First-principles data

compound & symmetry & method & calculated E$_{gap}$ [eV] \\
\hline
FeCoAl & I4mm, No. 107 & HSE06 hybrid DFT & 0.0 \\